Task: estimate the PBE result for the (111) facet of antifluorite Be₂B (7.9 Å thick).
Answer: average nearest-neighbor distance ⟨d_NN⟩ 1.931 angstrom, height difference between the highest and lowest nuclei in the film 6.020 angstrom and shortest interatomic contact 1.915 angstrom

Task: estimate the PBEsol result for a two-dimensional crystal of Ti₂WSe₃Te₃.
Answer: average nearest-neighbor distance ⟨d_NN⟩ 2.582 angstrom, thickness between the outermost atoms 3.412 angstrom, cell length a 6.046 angstrom, avg. distance from Ti to its 6 NNs 2.658 angstrom and avg. distance from W to its 6 NNs 2.621 angstrom

Task: estimate the PBE result for a (100) film of KAlF4 (about 7 Å thick (on the ordered crystal's own axes), with Cl for the outermost F).
Answer: average nearest-neighbor distance ⟨d_NN⟩ 1.964 angstrom, thickness between the outermost atoms 7.695 angstrom and substituent–host nearest-neighbor distance in the film 2.145 angstrom

Q: What does PBEsol give for the (112̄0) facet of NbVC (P3m1) (7.5 Å thick)?
A: The average nearest-neighbor distance ⟨d_NN⟩ is 2.012 angstrom, the height difference between the highest and lowest nuclei in the film is 5.968 angstrom and the shortest interatomic contact is 1.935 angstrom.

Q: What does PBE give for the (112̄0) facet of TaP (P6̄m2) (6.6 Å thick)?
A: The average nearest-neighbor distance ⟨d_NN⟩ is 2.481 angstrom, the height difference between the highest and lowest nuclei in the film is 5.374 angstrom and the shortest interatomic contact is 2.454 angstrom.

Q: What does PBEsol give for the (11-20) surface of O3-NaRhO2 (R-3m) (7.8 Å film)?
A: The average nearest-neighbor distance ⟨d_NN⟩ is 2.089 angstrom, the height difference between the highest and lowest nuclei in the film is 6.531 angstrom and the shortest interatomic contact is 1.968 angstrom.

Task: estimate the PBEsol result for the (112̄0) facet of In₃GaAlAs₅ (R3m) (8.4 Å thick).
Answer: average nearest-neighbor distance ⟨d_NN⟩ 2.515 angstrom, height difference between the highest and lowest nuclei in the film 7.127 angstrom and shortest interatomic contact 2.435 angstrom

Task: estimate the PBE result for the (101̄0) facet of greenockite (CdS) (18.1 Å thick).
Answer: average nearest-neighbor distance ⟨d_NN⟩ 2.528 angstrom, height difference between the highest and lowest nuclei in the film 16.11 angstrom and shortest interatomic contact 2.431 angstrom

Q: What does rev-vdW-DF2 give for a two-dimensional crystal of AuTlI₄ (P2₁/c) (2 ML)?
A: The average nearest-neighbor distance ⟨d_NN⟩ is 2.812 angstrom, the thickness between the outermost atoms is 10.35 angstrom and the mean layer spacing is 6.518 angstrom.

Q: What does PBEsol give for the (010) surface of NbWMo (Fmm2) (4.5 Å film)?
A: The average nearest-neighbor distance ⟨d_NN⟩ is 2.600 angstrom, the height difference between the highest and lowest nuclei in the film is 2.327 angstrom and the shortest interatomic contact is 2.533 angstrom.

Q: What does PBEsol give for the (111) facet of NaTl-type LiCd (Fd3̄m) (3.8 Å thick)?
A: The average nearest-neighbor distance ⟨d_NN⟩ is 2.790 angstrom, the height difference between the highest and lowest nuclei in the film is 2.811 angstrom and the shortest interatomic contact is 2.769 angstrom.

Q: What does rVV10 give for a two-dimensional crystal of SnGeSb₄Te₈ (Cm) (2 ML)?
A: The average nearest-neighbor distance ⟨d_NN⟩ is 3.028 angstrom, the thickness between the outermost atoms is 25.62 angstrom and the mean layer spacing is 14.21 angstrom.

Q: What does PBE give for the (001) facet of scheelite-type HfSiO₄ (I4₁/a) (10.5 Å thick)?
A: The average nearest-neighbor distance ⟨d_NN⟩ is 1.742 angstrom, the height difference between the highest and lowest nuclei in the film is 9.607 angstrom and the shortest interatomic contact is 1.667 angstrom.

Task: estimate the LDA result for the (110) surface of TaW3 (Fm-3m) (4.5 Å film).
Answer: average nearest-neighbor distance ⟨d_NN⟩ 2.596 angstrom, height difference between the highest and lowest nuclei in the film 2.337 angstrom and shortest interatomic contact 2.572 angstrom

Q: What does PBE give for a (110) film of LuAuSn (about 7 Å thick, with Li for the outermost Au)?
A: The average nearest-neighbor distance ⟨d_NN⟩ is 2.791 angstrom, the thickness between the outermost atoms is 7.113 angstrom and the substituent–host nearest-neighbor distance in the film is 2.662 angstrom.

Q: What does PBE give for the (100) facet of MgZnTe₂ (Pmn2₁) (6.7 Å thick)?
A: The average nearest-neighbor distance ⟨d_NN⟩ is 2.661 angstrom, the height difference between the highest and lowest nuclei in the film is 4.919 angstrom and the shortest interatomic contact is 2.587 angstrom.